Calculated properties

crystal & space group & system & functional & result \\
\hline
manganese iron silicide Mn$_2$Fe$_3$Si & R$\bar{3}$m & - & DFT-r2SCAN & work of adhesion W$_{ad}$ on Zn(0001) (r2SCAN) 3.59 J m-2 \\
L12 Ti$_3$Al & - & partner: Zn(0001), face: (1 1 1) & DFT-r2SCAN & work of adhesion W$_{ad}$ on Zn(0001) (r2SCAN) 2.21 J m-2; adhesion-to-cohesion ratio for contact with zinc (0001) at the r²SCAN level 2.84; specific interfacial energy in contact with zinc (0001) using the r2SCAN functional 0.26 J m-2 \\